Calculated properties

| Compound | System | Method | Remark | Mean N–host bond distance with N in the 2nd atomic layer [Å] | Mean N–host bond distance with N in the 3rd atomic layer [Å] | Average N–host bond length in the fourth layer [Å] | Mean N-host bond distance (N in the 6th atomic layer) [Å] | Mean nitrogen–host bond length in the top atomic layer without the Cl on that site [Å] |
|---|---|---|---|---|---|---|---|---|
| chlorine-passivated germanium (110) surface | neutral N atom on Ge's site, 1.36 nm² surface cell | r2SCAN+rVV10 | includes the strain of a crowded layer | 2.08 | 2.11 | 2.12 | 2.13 | 1.91 |